First-principles data

orthorhombic In2GaPSb2(010) slab (Imm2, orthorhombic), film 6.7 angstroms in thickness by PBE => vacuum work function 4.62 eV
Na2ZnGeO4 (C2/m), Cu substituting for Zn, 1 in 4 by PBE => lattice parameter a 10.85 Å, unit cell dimension b 2.998 Å, unit-cell edge length c 5.387 Å, average distance from the impurity site to the 6 nearest atoms 2.144 Å, change in average atomic volume -0.184 %
tetragonal GeSiO4 (I-4, tetragonal), Sb-on-Ge substitution (Sb_Ge), on 1 of 5 sublattice sites by PBEsol => unit-cell edge length c 7.250 Å, average distance from the impurity site to the 4 nearest atoms 1.981 Å, change in average atomic volume 2.196 %
tetragonal MgZn3O4 (P-4m2, tetragonal), P-on-O substitution (P_O) (next to 4 Zn), on 1 of 16 sublattice sites by revPBE+D3(BJ) (remark: doubtful) => total spin moment per cell 0.333 μ_B, maximum spin magnetic moment on a single atom 0.158 μ_B